Computed values

[r²SCAN] polar orthorhombic (Pca21) Hf0.5Zr0.5O2 with Y on 6.25% of the cation sites and W on 3.12% of the cation sites, stress-free, one quasi-random Zr15Hf14Y2WO64 cell, uniform polarization reversal with oxygen crossing the cation planes, through Pbcm (remark: the same calculation in r2SCAN+rVV10 missed its lab check; real films switch at far lower fields): intrinsic Ec from the steepest slope of the path (forward) = 16.9 MV/cm, intrinsic coercive field for backward switching, from the steepest slope of the energy path = 16.7 MV/cm